LaScPtNiZn4 (Amm2) was studied in PET-OMat-S (machine-learned potential), where its Hill-averaged shear modulus G$_H$ equals 25.64 GPa, its Hill Young's modulus E$_H$ equals 69.77 GPa, its highest zone-center phonon frequency of the computed cell equals 212.6 cm-1, its E$_{mix}$ (ref. La$_2$PtNiZn$_4$ and Sc$_2$PtNiZn$_4$, both Amm2) equals 32.59 meV/atom, its Poisson's ratio from the Hill-averaged bulk and shear moduli equals 0.360 and its polycrystalline longitudinal sound velocity equals 3.841 km s⁻¹.